Simulation summary

At the G0W0@ωB97X-D3(BJ)//ωB97X-D3(BJ) level, gaseous Ge(NMe2)3 (name: tris(dimethylamido)germanium) (remark: not checked against measurements) shows an IE of occupied level 1, numbered from the top with degenerate levels merged of 6.7 eV, an IE of occupied level 2, numbered from the top with degenerate levels merged of 8.0 eV, an IE of occupied level 3, numbered from the top with degenerate levels merged of 8.5 eV, an IE of occupied level 4, numbered from the top with degenerate levels merged of 8.9 eV, an IE of occupied level 5, numbered from the top with degenerate levels merged of 9.7 eV and an IE of occupied level 6, numbered from the top with degenerate levels merged of 11.5 eV.
According to r2SCAN+rVV10//rev-vdW-DF2, the bond-breaking step that turns adsorbed CH3CH(CH3)OH into adsorbed CH3CH(CH3)O plus hydrogen adatom on Si/Ti-terminated Ti5Si3(0001) (remark: the same calculation in rev-vdW-DF2 missed its lab check; run without spin, with rev-vdW-DF2's change with spin added; the program warned about an electronic state; the saddle is mainly another motion than the bond's breaking) has an activation energy (E_a) relative to the adsorbed reactant state of 0.09 eV and an E_a,app (from the gas-phase reactant) of -1.24 eV.
According to LAK on r2SCAN geometries, an O atom (bonded to 3 Zn; 3.52 Å from the defect) at an O vacancy holding two H (charge +2; as one H on metal and a hydroxyl; the missing O was bonded to 4 Zn; nearest metals Zn at 1.9 Å, Zn at 1.9 Å, Zn at 2.3 Å, Zn at 2.9 Å and Zn at 3.1 Å) in amorphous Ga-Zn oxide (Ga:Zn = 1:5) (remark: such values missed their lab check; a learned potential made the glass) has a C_Q (e²qQ/h) of ¹⁷O of 3.81 MHz.
According to DFT (PBEsol), a single aluminum atom on the (211) face of tungsten has a shortest adatom–W bond length at the global-minimum site of 2.61 Å, a Δz from the clean surface's topmost atom, at the most stable binding site of 1.23 Å, a Bader charge at the preferred adsorption site of 0.67 e and an abs(μ_spin) on the adatom (Hirshfeld, lowest site) of 0.00 μ_B.